{"compound": "a free-standing (100) film of 6 cation layers cut from polar orthorhombic (Pca21) ZrO2", "system": "polar axis c, 1×2 cell, bare, doped with 2 N for O and 1 O vacancy per 51 Å² cell, dopants in the second cation layer", "method": "r2SCAN+rVV10", "remark": "not checked against measurements; the doped film is only metastable", "mean number of cations bound to N": 4, "average N bond length [Å]": 2.130, "average atoms-in-molecules (AIM) charge on nitrogen [e]": -1.69, "minimum distance between nitrogen atoms [Å]": 4.03, "separation of the closest N–V_O pair [Å]": 2.50, "bond-vector change averaged over bonds far from the dopants [Å]": 0.06}
{"compound": "a free-standing (101) film of 6 cation layers cut from tetragonal (P42/nmc) HfO2", "system": "indexed on a 3.6 × 3.6 × 5.2 Å cell, bare, doped with 1 N for O and 1 F for O per 45 Å² cell, dopants in the outermost cation layer", "method": "r2SCAN+rVV10", "remark": "not checked against measurements; the doped film is only metastable", "mean number of cations bound to N": 4, "average N bond length [Å]": 2.080, "average atoms-in-molecules (AIM) charge on nitrogen [e]": -1.64, "mean number of cations bound to F": 2, "average F bond length [Å]": 2.350, "average atoms-in-molecules (AIM) charge on fluorine [e]": -0.81}